With GGA-PBE, we obtain for guanajuatite (Bi₂Se₃) a mean electron effective mass of 0.27 m_e. Experiment gives Bi2Se3 (R-3m) an electron mass of 0.155 m_e.
With r²SCAN, we obtain for BiSeBr [Pnma, No. 62] a mean electron effective mass of 0.30 m_e.
Calculations on Ge₇Si₅ [Cm, No. 8] with LDA (remark: doubtful) yield a mean electron effective mass of 0.26 m_e.
Calculations on GeSn₃O₄ [P4mm, No. 99] with r²SCAN yield a mean electron effective mass of 0.30 m_e.